Simulation summary

Crystal & System & Method & Remark & log10 of the bimolecular rate constant in cm³/(molecule·s) at 100 °C (high-pressure limit) & log10 of the bimolecular rate constant in cm³/(molecule·s) at 200 °C (high-pressure limit) & log10 of the bimolecular rate constant in cm³/(molecule·s) at 300 °C (high-pressure limit) & log10 of the bimolecular rate constant in cm³/(molecule·s) at 400 °C (high-pressure limit) \\
\hline
gas-phase protolysis TaH3Cp2 + N2H4 → TaH2(NH2NH)Cp2 + H2 & - & transition-state theory with Eckart tunneling on PBE0-D3(BJ)//ωB97X-D3(BJ) & the same calculation in ωB97M-V missed its lab check on rates; part of the path wasn't followed, so the barrier may be higher & -40.8 & -35.2 & -31.5 & -28.9 \\
the gas-phase abstraction Hf(N(CH3)2)3Cp + CH3 → Hf(CH3NCH2)(N(CH3)2)2Cp + CH4 & - & transition-state theory with Eckart tunneling on PW6B95-D3(BJ)//ωB97X-D3(BJ) & not checked against measurements & -15.7 & -15.3 & -15.0 & -14.7 \\
gas-phase protolysis Mo((CH3)3CN)2(N(CH3)2)2 + CH3OH → Mo((CH3)3CN)2(N(CH3)2)(CH3O) + HN(CH3)2 & - & transition-state theory with Eckart tunneling on PW6B95-D3(BJ)//ωB97X-D3(BJ) & the same calculation in ωB97M-V missed its lab check on rates & -17.5 & -17.1 & -16.9 & -16.6 \\
the gas-phase oxidative addition Rh(C2H4)2(acac) + H2S → RhH(C2H4)2(acac)(SH) & acac: acetylacetonate & transition-state theory with Eckart tunneling on PW6B95-D3(BJ)//ωB97X-D3(BJ) & the same calculation in ωB97M-V missed its lab check on rates; may be far slower at low pressure & -23.1 & -21.0 & -19.6 & -18.5 \\
the gas-phase protolysis GaFI2 + HI → GaI3 + HF & - & transition-state theory with Eckart tunneling on PBE0-D3(BJ)//ωB97X-D3(BJ) & the same calculation in ωB97M-V missed its lab check on rates; overstated, as the saddle lies below the reactants & -11.2 & -11.7 & -12.0 & -12.2 \\
gas-phase formation of PtH$_{2}$(CO)$_{2}$ and HCl from PtHCl(CO)$_{2}$ and H$_{2}$ by protonolysis & - & transition-state theory with Eckart tunneling on PBE0-D3(BJ)//ωB97X-D3(BJ) & the same calculation in ωB97M-V missed its lab check on rates & -28.2 & -24.8 & -22.6 & -21.0 \\
gas-phase protonolysis Al(CH$_{3}$CH(CH$_{3}$)O)(CH$_{3}$)$_{2}$ + CH$_{3}$CH$_{2}$OH → Al(CH$_{3}$CH$_{2}$O)(CH$_{3}$)$_{2}$ + CH$_{3}$CH(CH$_{3}$)OH & - & transition-state theory with Eckart tunneling on PBE0-D3(BJ)//ωB97X-D3(BJ) & the same calculation in ωB97M-V missed its lab check on rates; overstated, as the saddle lies below the reactants & -9.7 & -9.6 & -10.0 & -10.7 \\
the gas-phase abstraction Al(CH3CH(CH3)O)(CH3)2 + Br → Al(CH3CH(CH3)O)(CH2)(CH3) + HBr & - & transition-state theory with Eckart tunneling on ωB97M-V//ωB97X-D3(BJ) & the pair may be trapped as a complex & -18.1 & -16.8 & -15.9 & -15.2 \\